{"formula": "Ag-Zn compound Ag₃Zn", "sg": "P6₃/mmc, No. 194", "xc": "DFT (r2SCAN)", "incompressibility [GPa]": 105}
{"formula": "Mg-Rh-Cu compound Mg₄RhCu", "sg": "I422, No. 97", "xc": "DFT (r2SCAN)", "incompressibility [GPa]": 68}
{"formula": "La2HfZrP4", "sg": "P2/m", "xc": "DFT (r2SCAN)", "incompressibility [GPa]": 107}
{"formula": "C12H10BrNO", "sg": "P-1", "xc": "r2SCAN+rVV10", "incompressibility [GPa]": 12}
{"formula": "Pd(NO₃)₂·2H₂O", "sg": "P2₁/c, No. 14", "xc": "r2SCAN+rVV10", "incompressibility [GPa]": 27}
{"formula": "Y-Cu-In compound YCuIn", "sg": "P6̄2m, No. 189", "xc": "DFT (r2SCAN)", "incompressibility [GPa]": 83}
{"formula": "Ti₃Nb₃Sb₂ (titanium niobium antimonide)", "sg": "R32, No. 155", "xc": "DFT (r2SCAN)", "incompressibility [GPa]": 152}
{"formula": "La₅IrSe₄ (lanthanum iridium selenide)", "sg": "I4/mmm, No. 139", "xc": "r2SCAN+rVV10", "incompressibility [GPa]": 73}
{"formula": "Mn-Au compound Mn₂Au₅", "sg": "C2/m, No. 12", "xc": "DFT (r2SCAN)", "incompressibility [GPa]": 137}
{"formula": "C18H34CoN4O14", "sg": "P-1", "xc": "r2SCAN+rVV10", "incompressibility [GPa]": 18}
{"formula": "HfNb2Mn3", "sg": "P4/mmm", "xc": "DFT (r2SCAN)", "incompressibility [GPa]": 201}
{"formula": "Ca₂ScRhO₆ (calcium scandium rhodium oxide)", "sg": "P2₁/c, No. 14", "xc": "DFT (r2SCAN)", "incompressibility [GPa]": 167}
{"formula": "antiperovskite Sm₃AlC", "xc": "DFT (r2SCAN)", "incompressibility [GPa]": 73}
{"formula": "Y-Pt-Ga-Al compound YPtGa₂Al₄", "sg": "P4/mmm, No. 123", "xc": "DFT (r2SCAN)", "incompressibility [GPa]": 105}
{"formula": "Li₂VO(SO₄)₂", "sg": "I4cm, No. 108", "xc": "r2SCAN+U", "incompressibility [GPa]": 46}
{"formula": "BiMgIO₆", "sg": "P312, No. 149", "xc": "DFT (r2SCAN)", "incompressibility [GPa]": 130}
{"formula": "Mg-Cu-Sn compound Mg₃CuSn", "sg": "Pmma, No. 51", "xc": "DFT (r2SCAN)", "incompressibility [GPa]": 51}
{"formula": "Li2VF6", "sg": "P42/mnm", "xc": "r2SCAN+U", "incompressibility [GPa]": 57}
{"formula": "CoRh₂IrO₈ (cobalt rhodium iridium oxide)", "sg": "P2/m, No. 10", "xc": "r2SCAN+U", "incompressibility [GPa]": 247}
{"formula": "C4H7BrINS2", "sg": "Cc", "xc": "r2SCAN+rVV10", "incompressibility [GPa]": 13}
{"formula": "CH₃NdO₇S", "sg": "P4₃, No. 78", "xc": "r2SCAN+rVV10", "incompressibility [GPa]": 46}
{"formula": "Zr-Zn-In compound Zr₃Zn₂In", "sg": "P4/mmm, No. 123", "xc": "DFT (r2SCAN)", "incompressibility [GPa]": 106}
{"formula": "Cs₂TaCl₆ (cesium tantalum chloride)", "sg": "Fm3̄m, No. 225", "xc": "r2SCAN+rVV10", "incompressibility [GPa]": 16}
{"formula": "Cu-Zn-Ga compound Cu₅ZnGa₂", "sg": "P4/mmm, No. 123", "xc": "DFT (r2SCAN)", "incompressibility [GPa]": 140}